First-principles data

ZnBeGe2Sb3P [No. 1]; GGA-PBEsol; volume: 24.2 Å³ per atom
Ru2SrSiP [No. 107]; r²SCAN; lattice constant a: 4.140 Å; lattice constant c: 10.52 Å; density: 6.426 g/cm³; mean distance to the nearest neighbour: 2.524 Å
AlInCdSe4 [No. 82]; RS-DDH; computed smallest direct gap: 2.508 eV
VScB4 [No. 71]; SevenNet-l3i5 (machine-learned potential); bulk modulus: 228 GPa
InTl3K2Br6 [No. 5]; r2SCAN+SOC; energy of formation: -1.31 eV per atom
MgZnSe2 [P3m1], at 4.5 GPa; r²SCAN; volume: 22.8 Å³ per atom
TiZr2Se4S2 [No. 12]; HSE06+D3(BJ); computed band gap: 0.84 eV
HfZrCoNi [Amm2]; GGA-PBEsol; transverse speed of sound in a polycrystal: 1.946 km/s; elastic Debye temperature: 261.6 K
AgLiS [No. 67]; GGA-PBEsol; volume: 18.5 Å³ per atom
Al3Ga3P5As [No. 156]; GGA-PBEsol (remark: without LO-TO splitting); top optical phonon: 461 cm⁻¹
Cs4TeSeS4 [No. 8]; HSE; volume: 37.4 Å³ per atom
Ni2Ru2GeSi [No. 99]; GGA-PBEsol; density of states within about 0.2 eV of the Fermi level: 1.140 states/eV per atom; spin polarisation near the Fermi level: -21.69 %; elastic constant C11: 239.0 GPa; elastic constant C12: 252.6 GPa; elastic constant C13: 188.4 GPa; elastic constant C33: 357.6 GPa
YVSe4 [I41/a]; HSE; lowest optical phonon at the zone centre (negative if imaginary): 42.90 cm⁻¹
NbPt2S3Se3 [P3m1]; HSE06+D3(BJ); density of states within about 0.2 eV of the Fermi level: 0.224 states/eV per atom
Ni3ZnSi2 [P6/mmm]; HSE (remark: doubtful: it includes the strain energy of another functional's geometry); energy of formation: -0.44 eV per atom
pyrite-type silicon diarsenide; GGA-PBEsol; density of states within about 0.4 eV of the Fermi level: 0.189 states/eV per atom
W2Mg3N6 [No. 139]; r²SCAN; density of states within about 0.4 eV of the Fermi level: 0.067 states/eV per atom
molybdenum monophosphide (MoP) [No. 187]; mBEEF; density of states within about 0.2 eV of the Fermi level: 0.377 states/eV per atom; mean Fermi velocity: 6.302 10⁵ m/s; Drude plasma energy (mean over directions): 5.487 eV; Drude plasma energy (in the basal plane): 5.172 eV; Drude plasma energy (along c): 6.069 eV; resistivity times mean free path, ρλ (mean over directions): 11.40 10⁻¹⁶ Ω m²
rocksalt zinc(II) oxide [No. 225], uniaxially strained by +0.5% along [001]; TPSS; energy relative to the unstrained cell: 0.049 meV/atom; uniaxial stress, positive in tension: 0.807 GPa
BiNb6Sb [No. 200]; LDA; bulk modulus: 190 GPa
TiTa2Ru3 [P4/mmm]; RPA@r2SCAN; energy of formation: -0.47 eV per atom
WTa3 [No. 71]; EAM (force field); volume: 17.4 Å³ per atom
W5Mo2 [No. 166]; EAM (force field); bulk modulus: 294 GPa
TlNa2SbSe4 [No. 121]; PET-OMat-S (machine-learned potential) (remark: without LO-TO splitting); top optical phonon: 240 cm⁻¹